First-principles data

At the rev-vdW-DF2 level, a sheet of β-GaS (space group P63/mmc) (1 layer) shows a cleavage energy Ecl of 0.26 J m-2. According to DFT-PBE, Sn2CuAu (space group P-3m1) has a computed bandgap energy of 0.00 eV.